Calculated properties

ZnAg₂SiS₄ in Pmn2₁, Zn-on-Ag antisite, optimal growth conditions for forming the defect / r²SCAN with HSE06 band edges / defect formation energy at the valence band maximum (q = +1) -0.33 eV / defect formation energy at the valence band maximum (q = -1) 4.51 eV
NaSn2(PO4)3 in R-3c, N on O's site, site 36f at 0.02 0.21 0.19, in the growth that favours it most / r²SCAN with HSE06 band edges / defect formation energy at the valence band maximum (q = +1) 1.64 eV / defect formation energy at the valence band maximum (q = 0) 2.78 eV / defect formation energy at the valence band maximum (q = -1) 5.49 eV
Sr3Te2S in I4/mmm, S on Te's site, in the growth that favours it most / r²SCAN+rVV10 with HSE06 band edges / defect formation energy at the valence band maximum (q = +2) 1.04 eV / defect formation energy at the valence band maximum (q = 0) 0.14 eV
lead bromide iodide in Pnma, Bi replacing Pb, optimal growth conditions for forming the defect / r²SCAN+rVV10 with HSE06 band edges (remark: further charges may be stable) / defect formation energy at the valence band maximum (q = +1) -0.52 eV / defect formation energy at the valence band maximum (q = 0) 1.89 eV / defect formation energy at the valence band maximum (q = -1) 4.22 eV / defect formation energy at the valence band maximum (q = -2) 7.11 eV / defect formation energy at the valence band maximum (q = -3) 9.61 eV
lithium peroxide in C2/m, Li vacancy, atomic chemical potentials pinned by the products of host decomposition / r²SCAN with HSE06 band edges (remark: further charges may be stable) / defect formation energy at the valence band maximum (q = 0) 0.38 eV / defect formation energy at the valence band maximum (q = -1) 2.43 eV
potassium tellurite in P3̄, interstitial H atom, optimal growth conditions for forming the defect / r²SCAN with HSE06 band edges / defect formation energy at the valence band maximum (q = +1) -1.36 eV / defect formation energy at the valence band maximum (q = 0) 1.03 eV / defect formation energy at the valence band maximum (q = -1) 5.13 eV
HfNa₂Si₂O₇ in P1̄, Hf-on-Na antisite, 2i site at (0.26, 0.15, 0.51), under the growth conditions most favorable for the defect / r²SCAN with HSE06 band edges (remark: further charges may be stable) / defect formation energy at the valence band maximum (q = -3) 24.28 eV
barium orthotitanate in P2₁/c, Ti vacancy, optimal growth conditions for forming the defect / r²SCAN with HSE06 band edges (remark: further charges may be stable) / defect formation energy at the valence band maximum (q = -3) 10.62 eV / defect formation energy at the valence band maximum (q = -4) 13.64 eV
TiSi₂O₆ in C2/c, native Ti interstitial, optimal growth conditions for forming the defect / r²SCAN with HSE06 band edges (remark: further charges may be stable) / defect formation energy at the valence band maximum (q = +4) -10.98 eV / defect formation energy at the valence band maximum (q = +3) -9.67 eV / defect formation energy at the valence band maximum (q = +2) -6.64 eV / defect formation energy at the valence band maximum (q = +1) -3.02 eV
Ag₂SrSiS₄ in I222, Si-on-S antisite, optimal growth conditions for forming the defect / r²SCAN with HSE06 band edges / defect formation energy at the valence band maximum (q = -2) 5.27 eV
orthorhombic distrontium silicide, La replacing Sr, growth environment most conducive to this defect, lattice site 4c (0.15, 0.25, 0.58) / r²SCAN with HSE06 band edges (remark: further charges may be stable) / defect formation energy at the valence band maximum (q = +1) -0.62 eV / defect formation energy at the valence band maximum (q = 0) 0.19 eV
Ge5Si11 in P1, Ga on Ge's site, site 1a at 0.49 0.43 0.69, in the growth that favours it most / r²SCAN with HSE06 band edges / defect formation energy at the valence band maximum (q = 0) 0.67 eV / defect formation energy at the valence band maximum (q = -1) 0.70 eV